Computed values

formula	symmetry	system	theory	remark	result	lab value
SnSi5	Amm2, #38	-	GFN1-xTB (tight binding)	-	Hill shear modulus 33.95 GPa; Young's modulus (Voigt–Reuss–Hill average) 89.06 GPa	-
Sn5SiGe6	P3m1	-1% biaxial strain in the (11-20) plane	DFT-LDA	doubtful	energy difference ΔE with respect to the unstrained lattice 1.985 meV per atom	-
Al5N2P2As	Cm, #8	-	DFT (PBE)	-	mean first-shell distance at the Al site 2.113 Å	-
bismuth monophosphide	R3m, #160	-	HSE06 hybrid DFT	-	computed band gap 0.24 eV	-
TaNb3Si3Ge	Pm, #6	+2.4% [001] uniaxial strain, lateral dimensions fixed	r2SCAN meta-GGA	-	mean nearest-neighbor separation 2.607 Å; shortest Ta–X distance (X in the first shell) 2.624 Å; longest Ta bond length in the first coordination shell 2.822 Å	-
ScGaAl4N6	Cm, #8	-	DFT (PBEsol)	-	volumetric mass density 3.795 g cm⁻³; mean nearest-neighbor separation 1.908 Å; length of lattice vector a 11.58 Å; unit-cell parameter b 3.186 Å; unit cell dimension c 7.485 Å; interaxial angle β in the conventional cell 103.6 deg	-
Mo3CrN4	P2/m	+3% biaxial strain in the (001) plane	PET-OMat-S (machine-learned potential)	-	volume per atom 10.0 Å3/atom	-
LaYTa2O8	C2, #5	+1.5% biaxial (001) strain at constant perpendicular cell length	DFT (PBE)	-	energy difference ΔE with respect to the unstrained lattice 4.770 meV per atom; mean in-plane stress σ∥ (positive = tensile) 3.631 GPa	-
B2PN	P-4m2, #115	-	DFT (PBEsol)	-	volume per atom 8.6 Å3/atom	-
KLaTi2O6	Amm2, #38	-	DFT (PBEsol)	-	volume per atom 11.8 Å3/atom	-
Mg3MnO4	Pm-3m, #221	ε_biax = +1% in the (001) plane	PET-OMat-S (machine-learned potential)	-	energy difference ΔE with respect to the unstrained lattice 1.619 meV per atom; mean in-plane stress σ∥ (positive = tensile) 2.478 GPa	-
GeSi5N8	Pm, #6	ε_biax = -1.5% in the (001) plane	DFT (PBE)	-	longest Si bond length in the first coordination shell 1.764 Å; out-of-plane strain normal to (001) 1.085 %	-
CaMnS2	R3m, #160	-	DFT (PBEsol)	not the ground state	volumetric mass density 2.626 g cm⁻³; mean nearest-neighbor separation 2.446 Å; length of lattice vector a 4.129 Å; unit cell dimension c 20.44 Å; ⟨dNN⟩ (Ca site, 4-fold coordination) 2.650 Å	-
33R-carborundum	R3m, #160	-	DFT (PBE)	doubtful: the k-points may have missed a band edge, or a crossing of bands	conduction-band effective mass 0.50 m₀	SiC (α, wurtzite, P63mc): electron mass 0.6 m_e
PdAuSn8	C222, #21	ε_biax = +3% in the (100) plane	WC	doubtful	average DOS within approximately ±0.2 eV of the Fermi level 0.417 states/eV per atom	-
Mn6GaAgN2	Fm-3m	-	PET-OMat-S (machine-learned potential)	-	bulk modulus K 75 GPa	-